Computed values

Q: What does r2SCAN give for orthorhombic In9ZrHf2 in No. 69?
A: The calculated density is 9.252 g/cm^3, the mean distance to the closest neighbouring atom is 2.999 Å, the lattice parameter a is 5.999 Å, the b-axis lattice constant is 9.839 Å, the unit-cell edge length c is 18.02 Å and the average distance from Zr to its 12 nearest neighbors is 3.168 Å.

Q: What does r2SCAN give for tetragonal Zn3Hg2S4Se in No. 119?
A: The calculated density is 5.925 g/cm^3, the mean distance to the closest neighbouring atom is 2.422 Å, the lattice parameter a is 3.958 Å, the unit-cell edge length c is 28.79 Å and the average distance from the Hg site to its 4 nearest neighbors is 2.597 Å.

Q: What does r2SCAN give for beta-cristobalite-type germanium dioxide in No. 122?
A: The calculated density is 3.604 g/cm^3, the mean distance to the closest neighbouring atom is 1.748 Å, the lattice parameter a is 5.059 Å, the unit-cell edge length c is 7.534 Å and the average distance from Ge to its 4 nearest neighbors is 1.748 Å.
Experiment gives GeO2 (phase not stated) a density of 4.25 g/cm³.

Task: estimate the r2SCAN result for tetragonal ordered CdSe0.5Te0.5 in No. 129.
Answer: calculated density 6.968 g/cm^3, mean distance to the closest neighbouring atom 2.826 Å, lattice parameter a 4.173 Å, unit-cell edge length c 11.81 Å and average distance from the Cd site to its 6 nearest neighbors 2.952 Å

Q: What does r2SCAN give for rhombohedral MoCr3ZrHf in No. 160?
A: The calculated density is 9.232 g/cm^3, the mean distance to the closest neighbouring atom is 2.691 Å, the lattice parameter a is 5.086 Å, the unit-cell edge length c is 12.57 Å, the average distance from Cr to its 6 nearest neighbors is 2.548 Å and the average distance from Mo to its 6 nearest neighbors is 2.558 Å.

Q: What does r2SCAN+rVV10 give for rhombohedral MoCu2Br6 in No. 148?
A: The calculated density is 5.251 g/cm^3, the mean distance to the closest neighbouring atom is 2.601 Å, the lattice parameter a is 6.472 Å, the unit-cell edge length c is 18.37 Å and the average distance from the Cu site to its 6 nearest neighbors is 2.620 Å.

Task: estimate the r2SCAN result for BeAg2TiSe4 in I-4.
Answer: calculated density 5.239 g/cm^3, mean distance to the closest neighbouring atom 2.363 Å, lattice parameter a 5.857 Å, unit-cell edge length c 10.87 Å and average distance from the Ti site to its 4 nearest neighbors 2.405 Å

Q: What does HSE06 give for rhombohedral In2Sc2BN5 in No. 160?
A: The calculated density is 6.281 g/cm^3, the mean distance to the closest neighbouring atom is 2.165 Å, the lattice parameter a is 3.126 Å, the unit-cell edge length c is 37.53 Å and the average distance from the B site to its 6 nearest neighbors is 2.032 Å.

Task: estimate the r2SCAN result for CaNi2Cd in R-3m.
Answer: calculated density 5.713 g/cm^3, mean distance to the closest neighbouring atom 2.568 Å, lattice parameter a 4.351 Å, unit-cell edge length c 14.35 Å and average distance from the Ca site to its 2 nearest neighbors 2.685 Å

Task: estimate the PBEsol result for rhombohedral Tl4Sr2BaO9 in No. 155.
Answer: calculated density 8.163 g/cm^3, mean distance to the closest neighbouring atom 2.292 Å, lattice parameter a 5.967 Å, unit-cell edge length c 25.22 Å and average distance from the Tl site to its 6 nearest neighbors 2.291 Å

Q: What does PBEsol give for orthorhombic Sc4Tb in No. 69?
A: The calculated density is 4.609 g/cm^3, the mean distance to the closest neighbouring atom is 3.227 Å, the lattice parameter a is 4.605 Å, the b-axis lattice constant is 4.607 Å, the unit-cell edge length c is 23.01 Å and the average distance from the Tb site to its 12 nearest neighbors is 3.291 Å.

Q: What does r2SCAN give for orthorhombic SnCa2Se2S in No. 44?
A: The calculated density is 4.171 g/cm^3, the mean distance to the closest neighbouring atom is 2.919 Å, the average distance from S to its 6 nearest neighbors is 2.923 Å and the average distance from Se to its 6 nearest neighbors is 2.972 Å.

Q: What does r2SCAN give for tetragonal Al3Ir2Rh in No. 123?
A: The calculated density is 11.80 g/cm^3, the mean distance to the closest neighbouring atom is 2.583 Å, the lattice parameter a is 2.988 Å, the unit-cell edge length c is 8.961 Å and the average distance from the Ir site to its 8 nearest neighbors is 2.594 Å.

Task: estimate the r2SCAN result for Cd5HgSTe5 in P3m1.
Answer: calculated density 5.904 g/cm^3, mean distance to the closest neighbouring atom 2.763 Å, lattice parameter a 4.561 Å, unit-cell edge length c 22.36 Å and average distance from the Hg site to its 4 nearest neighbors 2.827 Å

Q: What does r2SCAN give for Au4SiP in R-3m?
A: The calculated density is 12.85 g/cm^3, the mean distance to the closest neighbouring atom is 2.573 Å, the lattice parameter a is 4.248 Å, the unit-cell edge length c is 21.01 Å and the average first-shell bond length around the Au site is 2.801 Å.

Task: estimate the r2SCAN result for In3GaN2SbAs in Cm.
Answer: calculated density 6.303 g/cm^3, mean distance to the closest neighbouring atom 2.226 Å, lattice parameter a 12.61 Å, b-axis lattice constant 3.910 Å, unit-cell edge length c 6.912 Å and conventional unit cell angle β 98.87 °